First-principles data

Calculations on ordered W₀.₅Mo₀.₅S₁.₇₅Se₀.₂₅ [P3m1, No. 156] ((0001) in-plane biaxial strain of +1%) with PBE+D3(BJ) yield a directional harmonic mean hole mass ⟨1/mh*⟩⁻¹ of 0.807 m₀, a strain-induced change in total energy of 2.871 meV atom⁻¹ and a mean in-plane normal stress in the tension-positive convention of 2.744 GPa.
Calculations on MnZnTe₂ [P4̄m2, No. 115] ((001) in-plane biaxial strain of +0.75%) with PBEsol yield an average volume per atom of 28.6 Å^3/atom.
Experimentally, Pd (Fm-3m) has a shear modulus of 48 GPa (polycrystal, 298 K), a Young's modulus of 123 GPa (polycrystal, conventional grain size), a C11 of 227 GPa (fcc, 300 K) and a C12 of 173 GPa (single crystal, 298 K). With PBEsol, we obtain for Pd [Fm3̄m, No. 225] a density of states within about 0.2 eV of the Fermi energy of 2.152 states/eV per atom, a mean Fermi speed of 2.942 10⁵ m/s, a Hill shear modulus of 59.10 GPa, a VRH-averaged elastic modulus E of 161.7 GPa, a second-order elastic constant C11 of 246.9 GPa and a second-order elastic constant C12 of 182.0 GPa.
Calculations on WTi3Si2Ge2 [Pm] with LDA yield a density of states within about 0.2 eV of the Fermi energy of 0.543 states/eV per atom.
With PBE, we obtain for Zr₂Ni₃Ge₂Si₂ [Cmce, No. 64] a magnetization M of 0.00 μB/atom.
Calculations on a sheet of ZrSe2 (+1.5% uniaxial strain in its plane, at right angles to a shortest lattice vector) with PBEsol yield an E_vac − E_VBM of 5.54 eV.
Calculations on Ba₂TiPbO₆ [Fm3̄m, No. 225] with PBE yield a formation energy per atom of -2.34 eV per atom.
Calculations on In2Ga2P3As [Pmm2] (-1% uniaxial strain along [100]) with LDA yield a directional harmonic mean hole mass ⟨1/mh*⟩⁻¹ of 0.107 m₀, a strain-induced change in total energy of 0.784 meV atom⁻¹ and an axial stress under uniaxial loading (tensile positive) of -1.107 GPa.